Crystal & Case & Functional & Interatomic distance r(Sc-O) for the bond to the departing group [Å] & Magnitude of the unstable-mode frequency [cm^-1] \\
\hline
Sc$_{2}$O$_{3}$ model cluster ScF$_{2}$(H$_{2}$O)-OSc(OH)$_{2}$(H$_{2}$O) at the second transition state of its scandium–oxygen bond scission by H$_{3}$PO$_{4}$ in aqueous medium & 3 further explicit waters, etchant at 1 mol/L, a path on which the metal first binds the new group; at this point: H transfer & B3LYP-D4/C-PCM & 2.243 & 719 \\